Within DFT-PBEsol, LaBaO2Br [I4mm] (remark: doubtful) is found to have a hole effective mass (harmonic mean over directions) of 3.586 m0.